1. corundum (Al₂O₃), C_Al-Si_Al pair, charge -1, spin 1/2, about C1 symmetry, nucleus: Al with 6 O at 1.81 to 2.07 Å, 2.82 Å from the atom with the most spin: HSE (remark: the isotropic part lacks core polarization) smallest-magnitude principal value of the ²⁷Al hyperfine tensor 17.6 MHz, aluminum-27 A-tensor principal value ranked second by magnitude 18.0 MHz, largest-magnitude principal component of A(²⁷Al) 22.8 MHz
2. wurtzite AlN, point defect Mo_Al, charge 0, spin 1/2, about Cs symmetry, nucleus: Al with 4 N at 1.87 to 1.91 Å, 3.3 Å from the atom with the most spin, mean of 2 alike: HSE (remark: the ground state is unsure; the isotropic part lacks core polarization) smallest-magnitude principal value of the ²⁷Al hyperfine tensor 5.26 MHz, aluminum-27 A-tensor principal value ranked second by magnitude 6.25 MHz, largest-magnitude principal component of A(²⁷Al) 8.44 MHz